Q: What does HSE06 on r²SCAN geometries give for a Zn atom (bonded to 4 O at 1.85 to 2.05 Å) in underdense amorphous InGaZnO<sub>4</sub> of density 4.75 g/cm³ (pristine structure from quench run 6) (remark: such values missed their lab check; a learned potential made the glass; the sign means little, as η is near 1)?
A: The ⁶⁷Zn NQCC (C_Q) is -34.0 MHz.